Task: estimate the r2SCAN meta-GGA result for hexagonal LaMn2Ni3 (P6/mmm).
Answer: unscreened plasma energy of free electrons 4.17 eV, least unscreened plasma energy over polarisations 3.70 eV, lowest plasmon 9.81 eV, plasmonic quality −ε1/ε2 at 633 nm 0.14, sunlight absorbed by an opaque piece 41 % and daylight through a 10 nm film 24 %